Calculated properties

crystal  symmetry  system  theory  remark  result
Ru(0001), with a full layer of H in fcc hollows  -  surface Ru atom (bonded to H and 12 Ru; 2.1 Å below the adsorbate-free surface's top heavy atom; one of 3 alike) beside intact adsorbed SiH3(NEt2), coverage 0.99 per nm²  r²SCAN on r²SCAN+rVV10 geometries  -  Bader charge of Ru (ground state) 0.04 e; Bader charge of Ru (with the core hole, counting its charge) -0.26 e
α-Al2O3  R-3c  interstitial Ta, charge -1, spin 1, about C1 symmetry, nucleus: O with 4 Al at 1.83 to 1.98 Å, 3.28 Å from the atom with the most spin  HSE06 hybrid DFT  this charge is never the stable one; the ground state is unsure  principal ¹⁷O hyperfine value (smallest in size) -8.13 MHz; principal ¹⁷O hyperfine value (middle in size) -8.22 MHz; principal ¹⁷O hyperfine value (largest in size) -12.7 MHz; core-polarization part of the isotropic ¹⁷O hyperfine coupling 0.88 MHz
hydroxylated monoclinic HfO2(001), with 7.6 bridging OH per nm², then modified (OH replaced by F: 5.7 per nm²)  -  recoil ejection of HfF from the surface, kick along the outward normal to the group HfF as a whole with ligands that it shared with its neighbours, which has 4 Hf-O, 1 Hf-F and 1 F-Hf bonds to the surface and whose Hf lies 1.16 Å below the highest atom, 1.06 nm² cell at 0 K, one trajectory after a recoil of 16.4 eV, the departing fragment being the kicked atoms with any ligands that hung on them, less any that have broken away  r²SCAN molecular dynamics  may be off, as the trajectory didn't conserve energy well  rise of the departing fragment (at 161.8 fs) 3.51 Å; rise of the departing fragment (at 223.3 fs) 4.00 Å
amorphous In-Zn-O with In:Zn = 1:3  -  In atom (neighbours O at 2.01, 2.02, 2.09 and 2.16 Å; nearest metal Zn at 2.98 Å; 2.45 Å from the defect) at an O vacancy (charge +2; the missing O was bonded to 2 In and 2 Zn; nearest metals In at 2.4 Å, In at 2.5 Å, Zn at 2.5 Å, Zn at 2.9 Å and Zn at 2.9 Å)  r2SCAN meta-GGA  not checked against measurements; a learned potential made the glass; without the cell's charged background, about 0.2 eV higher per unit of positive charge; with the core hole its sign may differ  initial-state In 1s binding-energy shift (relative to its element's mean in the defect-free film) 0.10 eV; initial-state In 1s binding-energy shift (relative to the same atom without the defect) 0.44 eV